DFT results

| formula | system | theory | remark | (+2/+1) charge transition level above the VBM of amorphous InGaZnO<sub>4</sub> [eV] |
|---|---|---|---|---|
| O-vacancy defect with SH added, near the a-SiO<sub>2</sub>/a-InGaZnO<sub>4</sub> heterointerface | d<sub>int</sub> = 1.3 Å (in a-InGaZnO<sub>4</sub>, from interface #1) | TASK | one site in one model; one charge is only metastable; the glass itself may hold the carrier; the passivant doesn't stay bonded at the defect; includes a wider rearrangement of the stack; the same calculation in HSE06 missed its lab check | -0.20 |